Q: What does CCSD(T)//ωB97M-V give for the gas-phase reaction Ag(OtBu) → Ag(OH) + Me2C=CH2 (remark: not checked against measurements; a large T1 diagnostic)?
A: The activation enthalpy at 298 K (one step) is 209.8 kJ/mol.

Q: What does HSE06 (partly with r2SCAN force constants) + T-matrix and Boltzmann transport give for interstitial C in diamond-cubic Ge [Fd-3m] (charge +1, 1 unpaired electron, no free-carrier scattering, 1e20 defects/cm³) (remark: the same calculation in r2SCAN missed its lab check on dopants that give free carriers; leaves out scattering by the defect's spin or reorientation; rough, as its electronic state depends on the k-points)?
A: The lattice thermal conductivity at 300 K (with only the defect's force-constant change, as if it had no mass) is 37.9 W/(m K).

Q: What does ωB97M-V/SMD//B3LYP-D4 give for the first intermediate in the aqueous cleavage of the Si-Si bond of Si(OH)-Si under the dimer of a nine-atom cage cut from Si(100) and capped with H (a cluster model of silicon) by OH⁻ (3 further explicit waters, etchant at 1 mol/L, associative path; at this point: adduct)?
A: The Si-Si Wiberg bond order (bond to the leaving group) is 0.89, the intrinsic atomic orbital charge on the central Si is 0.83 e and the intrinsic atomic orbital charge on the leaving Si is 0.13 e.

Q: What does RPBE on rescaled r2SCAN geometries give for a free-standing 1.07 nm thick (001) film of TiSi2 [Fddd] (with a the shortest axis and c the longest, 5 atomic layers, with 5.1 H atoms/nm² adsorbed in an ordered layer on the top face)?
A: The density of states at the Fermi level (per atom of the conductor) is 0.495 states/(eV atom).

Task: estimate the r2SCAN+rVV10 result for AlN in the NaCl (B1) structure containing 25% zinc and 25% silicon on the metal sites (cell and ions relaxed to zero stress, single Al24Zn12Si12N48 SQS cell) (remark: not checked against measurements).
Answer: lattice constant a 4.070 Å

Task: estimate the transition-state theory on optB88-vdW//r2SCAN+rVV10 result for the reaction [C2H3O2]* + TiCl4 → Cl* + [C2H3O2]TiCl3 at a full inhibitor layer of acetic acid (bound by AcOH + OH* → C2H3O2* + H2O; 3.4 per nm²) on amorphous SiO2 film surface with an areal OH density of 4.1/nm² (cell footprint 1.45 nm², gas pressure set to 10 Pa) (remark: not checked against measurements; an unconfirmed saddle; one patch of a glass that a learned potential made; the separated products may be too high; the slab has a lower form; with estimated vibrations).
Answer: log10 of the net rate per site in s⁻¹, ignoring competing reactions (150 °C) -6.8, log10 of the net rate per site in s⁻¹, ignoring competing reactions (250 °C) -5.7 and log10 of the net rate per site in s⁻¹, ignoring competing reactions (350 °C) -4.8

Q: What does PBE0-D3(BJ)//ωB97X-D3(BJ) give for the gas-phase dissociative ionization e⁻ + VH3 → VH2 + H⁺ + 2 e⁻ (remark: not checked against measurements)?
A: The thermochemical threshold energy at 0 K is 15.76 eV.

Task: estimate the ωB97M-V//ωB97X-D3(BJ) result for the gas-phase dissociation RhMeCl2⁺ → RhCl2 + CH3⁺ (remark: not checked against measurements; a ground state's spin is unsure).
Answer: dissociation energy at 0 K 2.07 eV

Q: What does a collision-limit estimate on CCSD(T)//PBE0-D3(BJ) give for the gas-phase reaction BCl2(hmds) → BCl2 + hmds (hmds: bis(trimethylsilyl)amido) (remark: not checked against measurements)?
A: The log10 of an upper bound on the high-pressure rate constant in s⁻¹ (200 °C) is -39.3, the log10 of an upper bound on the high-pressure rate constant in s⁻¹ (300 °C) is -28.8 and the log10 of an upper bound on the high-pressure rate constant in s⁻¹ (400 °C) is -21.4.

Task: estimate the r2SCAN with half a core hole result for an O atom (neighbours Zn at 1.98 Å (which has 5 O), In at 2.13 Å (4 O), In at 2.16 Å (6 O), In at 2.22 Å (6 O); 2.96 Å from the defect) at an O vacancy (charge 0; the missing O was bonded to 2 In, 1 Ga and 1 Zn; nearest metals Ga at 1.3 Å, In at 2.0 Å, In at 2.4 Å, Zn at 2.5 Å and In at 3.5 Å) in amorphous oxide with a metal composition of In:Ga:Zn = 4:1:1 (1 eV line broadening, absolute energy scale set by the measured peak of ZnO) (remark: not checked against measurements; a learned potential made the glass).
Answer: peak cross-section of the O K-edge absorption (1st of 6 peaks) 0.70 Mb, peak cross-section of the O K-edge absorption (2nd of 6 peaks) 0.94 Mb, peak cross-section of the O K-edge absorption (3rd of 6 peaks) 0.92 Mb, peak cross-section of the O K-edge absorption (4th of 6 peaks) 0.82 Mb, peak cross-section of the O K-edge absorption (5th of 6 peaks) 0.73 Mb and peak cross-section of the O K-edge absorption (6th of 6 peaks) 0.62 Mb

Q: What does LAK on r2SCAN geometries give for an In atom (bonded to 6 O; to 5 O without the defect; 3.35 Å from the defect) at an O vacancy holding one H (charge +1; as H on metal; the missing O was bonded to 2 In and 1 Zn; nearest metals In at 1.8 Å, Zn at 1.9 Å, In at 2.1 Å, In at 3.3 Å and Zn at 3.4 Å) in amorphous oxide with a metal composition of In:Ga:Zn = 3:1:1 (remark: such values missed their lab check, which had only other elements; a learned potential made the glass; includes a lasting rearrangement of the glass; the sign means little, as η is near 1)?
A: The quadrupole coupling C_Q of ¹¹⁵In is 181 MHz.

Q: What does r²SCAN give for an O atom (bonded to 1 Ga and 2 Zn; 3.18 Å from the defect) at interstitial H (charge -1; as a hydroxyl; nearest metals Zn at 2.4 Å, Ga at 2.4 Å, Zn at 2.6 Å, Ga at 2.9 Å and Zn at 3.2 Å) in amorphous oxide with a metal composition of In:Ga:Zn = 1:3:6 (remark: such values missed their lab check; a learned potential made the glass; it may ionize in a larger cell; metals trap two of the electrons, and in HSE06 such forms are almost never as stable as charge +1)?
A: The quadrupole coupling C_Q of ¹⁷O is 5.25 MHz and the field-gradient asymmetry η is 0.32.

Task: estimate the r2SCAN+rVV10 result for wurtzite AlN with Sc on 41.7% of the cation sites ((0001) film at +3% biaxial strain, one quasi-random Al28Sc20N48 cell).
Answer: mean Born effective charge of Al (perpendicular to c) 2.67 e, mean Born effective charge of Al (along c) 2.97 e, mean Born effective charge of Sc (perpendicular to c) 3.02 e, mean Born effective charge of Sc (along c) 3.42 e, mean Born effective charge of N (perpendicular to c) -2.82 e and mean Born effective charge of N (along c) -3.15 e

Q: What does transition-state theory on r2SCAN+rVV10 give for tricarbonyl(trimethylenemethane)ruthenium adsorbed on a full inhibitor layer of trimethoxy(propyl)silane (bound by Si(nPr)(OMe)3 → SiC6H15O3* + ½ H2; 1.8 per nm²), less one molecule per cell, on bare Pt(111) (1.67 nm² cell) (remark: not checked against measurements; with estimated vibrations)?
A: The Arrhenius activation energy of molecular desorption (250 °C) is 3.73 eV, the log10 of the prefactor of molecular desorption in s⁻¹ (250 °C) is 18.9, the log10 of the rate constant of molecular desorption in s⁻¹ (150 °C) is -25.5, the log10 of the rate constant of molecular desorption in s⁻¹ (250 °C) is -17.0 and the log10 of the rate constant of molecular desorption in s⁻¹ (350 °C) is -11.3.

Q: What does PBE0-D3(BJ)//ωB97X-D3(BJ) give for the gas-phase dissociative ionization e⁻ + Ru(acac)2(CO)2 → Ru(acac)2(CO) + CO⁺ + 2 e⁻ (acac: acetylacetonato) (remark: not checked against measurements)?
A: The thermochemical threshold energy at 0 K is 15.74 eV.

Q: What does one-shot HSE06 on r2SCAN+rVV10 orbitals and geometries give for a free-standing (101) film of 6 cation layers cut from tetragonal (P42/nmc) HfO2 (indexed on a 3.6 × 3.6 × 5.2 Å cell, bare, doped with 2 N for O and 1 O vacancy per 45 Å² cell, dopants in the outermost cation layer) (remark: not checked against measurements; the doped film is only metastable)?
A: The solution energy (taking up NH3 and giving off H2O) is 2.347 eV per N.